Calculated properties

We ran DFT-HSE06 on Si on Hf's site next to Y on Hf's site in monoclinic HfO2 (space group P21/c) (charge 0, spin 1/2, about C1 symmetry, nucleus: Hf with 7 O at 2.05 to 2.23 Å, 2.16 Å from the atom with the most spin) (remark: a lower, rearranged state exists; the isotropic part lacks core polarization) and found that its ¹⁷⁷Hf isotropic hyperfine parameter a<sub>iso</sub> is -9.50 MHz and its ¹⁷⁷Hf anisotropic hyperfine parameter b (A∥ = a + 2b) is -0.47 MHz.
When Sb on Si's site with added H near the interface of nitrided SiO2 on the polar faces of 4H-SiC (d = 3.1 Å into 4H-SiC, interface 1, 4H-SiC (0001) (Si face)/nitrided SiO<sub>2</sub>) is calculated with TASK (remark: one site in one model; shallow levels aren't counted; its depth differs with its charge), the stable charge state at the VBM of 4H-SiC is 2 e and the stable charge q for a Fermi energy at the 4H-SiC conduction-band edge is 0.00 e.
When an unsupported (111) film with a thickness of 2.97 nm, made of Os1 Si1 (space group Pm-3m) (35 atomic planes, both outermost planes Si, [10-1] transport at 300 K) is calculated with PBEsol on rescaled r2SCAN geometries (remark: not checked against measurements), the ballistic conductance per unit width at E − E<sub>F</sub> = -0.2 eV is 17.3 G₀/nm, the ballistic conductance per unit width at E − E<sub>F</sub> = -0.1 eV is 15.9 G₀/nm, the ballistic conductance per unit width at E − E<sub>F</sub> = +0.1 eV is 14.3 G₀/nm and the ballistic conductance per unit width at E − E<sub>F</sub> = +0.2 eV is 13.3 G₀/nm.
We ran HSE06 + transition-state theory with r2SCAN prefactors on interstitial H in a non-crystalline In-Ga-Zn mixed oxide (In:Ga:Zn = 5:1:3 by moles of metal) (average over samples) (remark: a learned potential made the glass; the activation energy is too high, to judge by measurements) and found that its log10 of the defect diffusion coefficient in cm²/s for charge state +1 at 100 °C is -19.1, its log10 of the defect diffusion coefficient in cm²/s for charge state +1 at 200 °C is -15.3 and its log10 of the defect diffusion coefficient in cm²/s for charge state +1 at 300 °C is -12.9.
When the gas-phase ligand exchange Hf(C2H5)Cl3 + Zn(C2H5)2 → Hf(C2H5)2Cl2 + Zn(C2H5)Cl is calculated with ωB97X-D3(BJ), the r(Hf–Cl) of the reacting bond in the first reactant is 2.33 Å, the MBO of the reacting Hf–Cl bond in reactant 1 is 1.13, the Hf Hirshfeld charge (first reactant) is 0.67 e, the reacting Zn-C bond distance in reactant 2 is 1.96 Å, the Mayer's bond order for the reacting zinc-carbon bond in the second-listed reactant is 0.97 and the q<sub>Hirshfeld</sub>(Zn) in reactant 2 is 0.48 e.
We ran HSE06 on r2SCAN geometries on AlP (F-43m) with Cd on 3.12% of the Al sites (7.6×10²⁰ cm⁻³) (periodic array of neutral dopants, at the undoped r2SCAN lattice, no spin-orbit coupling) (remark: this method missed its lab check) and found that its computed change in the gap between the host-like VBM and CBM on doping is -0.127 eV.
We ran DFT-r2SCAN on the 12 non-hydroxyl O atoms (those within 4 Å of the defect) at interstitial H (charge +1; as a hydroxyl; nearest metals In at 2.4 Å, In at 2.6 Å, In at 2.7 Å, Ga at 2.8 Å and Ga at 2.8 Å) in amorphous In-Ga-Zn oxide (In:Ga:Zn = 4:1:1) (remark: not checked against measurements; a learned potential made the glass; includes a lasting rearrangement of the glass; without the cell's charged background, about 0.2 eV higher per unit of positive charge) and found that its mean O 1s binding energy shift in the initial-state approximation, relative to the same atoms without the defect is 0.03 eV.
When N on O's site next to a vacancy of La in hexagonal La2O3 (space group P-3m1) (charge -3, spin 1/2, on the O site with 6 La at a mean 2.73 Å, about C1 symmetry, nucleus: O with 4 La at 2.36 to 2.40 Å, 3.0 Å from the atom with the most spin) is calculated with r2SCAN on HSE06 geometries (remark: in a test radical the isotropic part was over 25% off the all-electron value), the a<sub>iso</sub>(¹⁷O) is -0.27 MHz and the ¹⁷O anisotropic hfi parameter (A∥ − a)/2 is -0.95 MHz.
We ran RPBE on Be1 O1 (space group P6<sub>3</sub>mc) (B4 structure, fully relaxed (pure) shear in the (0001)[2-1-10] system) (remark: the same calculation in r2SCAN missed its lab check) and found that its theoretical strength in shear τ<sub>th</sub> (first local maximum of the Cauchy stress) is 25.3 GPa.
We ran PBEsol on rescaled r2SCAN geometries on an unsupported (110) film with a thickness of 0.22 nm, made of Al3 Os2 (space group I4/mmm) (1-atomic-layer slab) and found that its largest local magnetic moment on any atom is 0.90 μB, its minimum local magnetic moment (negative if antiparallel to the largest) is 0.00 μB and its net total of the atom-resolved magnetic moments (5-atom cell) is 1.80 μB.
We ran HSE06 at r2SCAN's lattice on a complex of O-site C and Zr-site Ge in m-ZrO<sub>2</sub> (charge state +2, 3-fold coordinated O site, C1 symmetry) and found that its average distance between the defect C atom and 2 neighboring O atoms is 1.273 Å.
We ran HSE06 on r2SCAN geometries on a Zn atom (bonded to 4 O at 1.92 to 2.02 Å) in In-Ga-Zn oxide (amorphous, 1:3:6 metal atomic ratio) (non-defective cell, melt-quench realization 5) (remark: such values missed their lab check; a learned potential made the glass) and found that its electric quadrupole interaction constant C_Q(⁶⁷Zn) is 23.9 MHz.
We ran r2SCAN on r2SCAN+rVV10 geometries on one H2 molecule in amorphous ZnSnO3 (remark: not checked against measurements; a learned potential made the glass; for the intact gas, which may also react with the glass; in some cells a lower site may be missing) and found that its solution energy at the most stable site (relative to the free gas, negative if bound, median of 3 cells) is 0.39 eV.
We ran DFT-r2SCAN on an excess bromine atom in a-Ru<sub>50</sub>Ta<sub>50</sub> (in one cell, at the highest saddle of the easiest endless path, with nearby atoms Ru 2.33, Ta 2.39, Ta 2.50, Ru 2.61, Ru 2.71, Ta 2.74, Ta 2.77, Ta 2.85 Å away) (remark: a learned potential made the glass; no mode is imaginary here, as the unstable one also moves the host) and found that its ω<sub>min</sub> of the three Br vibrational modes in the frozen-host approximation is 67 cm^-1, its middle of the three Br normal-mode frequencies in a rigid host is 190 cm^-1 and its Br vib. freq. (highest of 3, fixed host) is 313 cm^-1.
When m-HfO<sub>2</sub> in P21/c co-substituted on the anion sublattice by N (1.56%) and H (1.56%) (Hf<sub>32</sub>O<sub>62</sub>NH cell at its equilibrium lattice parameters) is calculated with HSE06 on r2SCAN+rVV10 geometries (remark: not checked against measurements), the computed band gap (counting any defect levels) is 5.38 eV.
We ran r2SCAN+rVV10 on a top Al atom (originally bonded to 5 F) carrying 1 PEt3 on surface site with coordination number 5 on α-AlF<sub>3</sub>(01-12) (1.92 nm² supercell) and found that its Al Bader charge is 2.60 e, its Σq_Bader over the ligands is 0.15 e, its distance the Al atom is displaced outwards is 0.32 Å, its d<sub>min</sub>(Al–surface) is 1.80 Å and its CN of Al to the surface (remaining bonds, excluding ligands) is 5.
When [MoO<sub>2</sub>(C<sub>3</sub>H<sub>2</sub>O<sub>4</sub>)(C<sub>3</sub>H<sub>3</sub>O<sub>4</sub>)(H<sub>2</sub>O)]− in water (octahedral, singlet, ligand bound by 3 carboxyl O, protonated at carboxyl O; ligand, in any protonation state: malonate) is calculated with ωB97M-V/SMD//B3LYP-D4 with 12 explicit outer waters, the combined IAO charge of all outer-sphere H2O molecules is -0.26 e.
When the aqueous oxidation of the Si-Si bond of SiH3-SiH3 (a cluster model of silicon) by H2O2 with HCl (3 extra explicit H2O, preassociated etchant at 1 mol/L, multistep oxidation) is calculated with PBE0-D3(BJ)/SMD//B3LYP-D4 (remark: this method missed its lab check; the vibrations don't confirm a saddle), the Gibbs energy of activation Δ‡G for TS1 measured from the isolated reactants (formation of the Si-O bond, 25 °C) is 136.5 kJ mol⁻¹.
We ran B3LYP-D4/C-PCM on the second transition state in the aqueous cleavage of the Si-Si bond of SiF3-Si(GeH3)3 (a cluster model of SiGe) by water (3 further explicit waters, in pure water, associative path; at this point: Si-Si breaks) and found that its Si–Si(leaving group) distance is 3.163 Å and its imaginary frequency magnitude is 72 cm^-1.
When Ge-doped anatase TiO<sub>2</sub> (I41/amd) with 1.56% of the Ti sites substituted (4.6×10²⁰ cm⁻³) (neutral dopants arranged periodically, fixed undoped r2SCAN cell, without spin-orbit interaction) is calculated with DFT-r2SCAN (remark: not checked against measurements), the number of free charge carriers in the host bands per impurity atom is 0.00.
We ran PBEsol ΔSCF on r2SCAN+rVV10 geometries on a Cl atom (in Cl3Si; bonded to Si; one of 3 alike) of reacted SiCl4 (split into Cl3Si (on O) and CH3Cl (with CH3 from the slab, with no bond to the surface)) on (101) face of alpha-cristobalite (SiO<sub>2</sub>) bearing 4.9 OCH<sub>3</sub> groups per square nanometer (areal coverage of 0.61 per square nanometer) (remark: its lab check passed, but had no case like this; other products may be lower) and found that its Cl 2p3/2 core-level binding energy (CLBE, from the surface's pre-adsorption vacuum level, aligned to one measured peak) is 205.27 eV.
When a Zn atom (bonded to 4 O and 1 H; to 4 O without the defect; 2.17 Å from the defect) at an O vacancy with one H 2.4 Å away (charge -1; as H on metal; the missing O was bonded to 1 In and 2 Zn; the metals nearest to the vacant site are Zn at 1.5 Å, Zn at 1.6 Å, In at 2.4 Å, Zn at 2.8 Å and Zn at 2.9 Å) in In-Ga-Zn oxide (amorphous, 5:1:6 metal atomic ratio) is calculated with DFT-r2SCAN (remark: not checked against measurements; a learned potential made the glass; it may ionize in a larger cell; metals trap two of the electrons, and in HSE06 such forms are almost never as stable as charge +1; without the cell's charged background, about 0.2 eV higher per unit of positive charge; with the core hole its sign may differ), the initial-state Zn 1s core-level binding energy shift relative to the Zn average in the defect-free film is -0.18 eV and the Zn 1s BE shift (initial state only, same atom, defective minus pristine) is -0.14 eV.
When a tetragonal PbTiO<sub>3</sub>(001) film (space group P4mm) between two short-circuited NbO<sub>2</sub>-terminated SrNbO<sub>3</sub>(001) electrodes (17 cation planes thick, ending in PbO, cubic perovskite SrNbO3 strained to fit the film, started as one domain, polarity named as it started) is calculated with LDA on r2SCAN+rVV10 geometries (remark: the same calculation in HSE06 missed its lab check; the film split into two opposed domains, so its polarization and field are only means; the relaxation didn't fully converge; sensitive to the k-mesh; sensitive to spin; carriers spilled into the film in r2SCAN+rVV10, so barriers and fields reflect a pinned band edge, not the interface; rough, as the potential in the film isn't linear), the n-type SBH (polarization away from the interface) is -0.56 eV, the Schottky barrier for electrons Φ<sub>Bn</sub> (P toward the contact) is -0.68 eV, the E<sub>F</sub> − E<sub>V</sub> at the interface that the polarisation points away from is 2.02 eV and the hole Schottky barrier height with polarization pointing toward the interface is 2.15 eV.
We ran harmonic transition-state theory on optB88-vdW//rev-vdW-DF2 on the reaction Cu(P(CH3)3)(acac)* → Cu(P(CH3)3)* + acac* on Al-terminated θ-CuAl2(001) precovered with 10.9 Al per nm² (1.83 nm² cell, acac: acetylacetonate) (remark: the same calculation in rev-vdW-DF2 missed its lab check on clean surfaces' barriers; the surface itself rearranges; an adsorbed state may be short-lived; it may split as it lands; the saddle has no imaginary mode on a rigid slab; an earlier saddle may be higher) and found that its decadic logarithm of the forward rate coefficient in s⁻¹ at 200 °C is 13.0, its decadic logarithm of the forward rate coefficient in s⁻¹ at 300 °C is 12.9 and its decadic logarithm of the forward rate coefficient in s⁻¹ at 400 °C is 12.8.
When a single Ag adatom at a B step (with a triangular microfacet) of Ru(0001) is calculated with transition-state theory on RPBE with PBEsol's prefactor (remark: the same calculation in r2SCAN+rVV10 missed its lab check on barriers), the hopping rate per path along the step edge, at its foot, at 25 °C is 6.7e+06 s⁻¹, the hopping rate per path along the step edge, at its foot, at 100 °C is 8.1e+07 s⁻¹, the hopping rate per path along the step edge, at its foot, at 250 °C is 1.4e+09 s⁻¹ and the hopping rate per path along the step edge, at its foot, at 400 °C is 6.8e+09 s⁻¹.
When gaseous SiMe3Cl (name: chlorotrimethylsilane) is calculated with binary-encounter-Bethe (BEB) theory on G0W0 levels//ωB97X-D3(BJ) (remark: this method missed its lab check), the total electron ionization (EI) cross-section maximum is 16.3 Å².
When an Ir interstitial defect in Ta (space group P4<sub>2</sub>/mnm) is calculated with DFT-r2SCAN (remark: not checked against measurements), the Ir defect formation energy (reference: elemental bulk Ir) is 1.54 eV.
When Ta on Al's site in wurtzite AlN (space group P63mc) (net spin 2 μB at charge 0 and 3 μB at charge -1) is calculated with DFT-r2SCAN (remark: such values missed their lab check), the energy released on relaxing charge state 0 from the equilibrium geometry of charge state -1 to its own is 1.15 eV, the Huang–Rhys S of the final charge state 0 after a vertical transition at the geometry of charge state -1 is 45, the effective phonon energy ħΩ in charge state 0, along the 0/-1 configuration coordinate is 22 meV, the energy released on relaxing charge state -1 from the equilibrium geometry of charge state 0 to its own is 0.85 eV, the Huang–Rhys S of the final charge state -1 after a vertical transition at the geometry of charge state 0 is 35 and the effective phonon energy ħΩ in charge state -1, along the 0/-1 configuration coordinate is 19 meV.
When a surface O atom (bonded to Ga, and to W of the adsorbate; 0.6 Å below the adsorbate-free surface's top heavy atom) beside the adsorbed product of the step O-W(NtBu)2(NMe2)* + H2O → O-W(NtBu)2(OH)* + HNMe2 (earlier: W(NtBu)2(NMe2)2 binds at O-H and loses NMe2 as HNMe2) on amorphous InGaZnO<sub>4</sub> surface with OH at an areal density of 6.9 nm⁻² (areal coverage of 0.86 per square nanometer) is calculated with r2SCAN on r2SCAN+rVV10 geometries (remark: one small patch, and a learned potential made the glass; the surface is metastable, as it has a lower form; the product may have lower forms), the ground-state QTAIM charge of O is -1.16 e and the net Bader charge of the core-ionized oxygen atom, core-hole charge included is -0.72 e.
We ran DD-RSH-CAM on Mn on Al's site in InAl3P4 (space group P-43m) (an ordered alloy) (remark: this method missed its lab check on levels) and found that its emission bandwidth at room temperature for electron capture by a center of charge 0 is 0.22 eV.
We ran ωB97X-D3(BJ) on the gas-phase reaction SiHClI<sub>2</sub> + HI → SiHI<sub>3</sub> + HCl and found that its r(H–Cl) for the bond formed in the second product is 1.28 Å and its BO_Mayer(H–Cl) of the new bond in product 2 is 0.99.
We ran r2SCAN+rVV10//rev-vdW-DF2 on the reaction Ti(N(CH3)2)3Cp(g) + (CH3)3CNH2(g) → TiN(s) + CpH(g) + CH3C(CH2)CH3(g) + 3 CH3NCH2(g) + 5/2 H2(g) (remark: this method missed its lab check, putting depositions too far uphill) and found that its reaction energy (electronic) is 4.27 eV, its ΔG at 200 °C with each gas at 1 bar is -0.44 eV, its ΔG at 300 °C with each gas at 1 bar is -1.24 eV and its ΔG at 400 °C with each gas at 1 bar is -2.04 eV.